Computed values

clean c-TaN(100) with a distorted structure, S atom (bonded to H and C, and to Ta of the surface) of intact adsorbed BuSH, adsorption density 0.65 nm⁻² | RPBE ΔSCF on r²SCAN+rVV10 geometries (remark: not checked against measurements; the thin slab distorts; the surface is metastable, as it has a lower form; the slab is probably too thin, so it may be 0.4 eV off) | core-level S 2p3/2 binding-energy shift (relative to S bonded to H and C in gaseous BuSH, after adding the adsorbate-free surface's work function): -1.44 eV